{"formula": "Ru(OH)F4(a) → RuOF4(a) + H(a) on the Ru(0001) facet", "xc": "rev-vdW-DF2", "remark": "this method missed its lab check", "forward activation barrier from the adsorbed reactant [eV]": 0.91}
{"formula": "the reaction CH3CHC(O)CHCHCHCH* → CH3CHC(O)CHCHCHC* + H* on Ir(111)", "xc": "RPBE//rev-vdW-DF2", "forward activation barrier from the adsorbed reactant [eV]": 0.57}